Calculated properties

At the PBEsol level, InAgKCsCl$_{6}$ in F-43m (remark: doubtful: the cell and its end members may not have kept one structure) shows a ΔE$_{mix}$ vs. Fm-3m Cs$_{2}$AgInCl$_{6}$ and Fm-3m K$_{2}$AgInCl$_{6}$ of 0.761 meV/atom.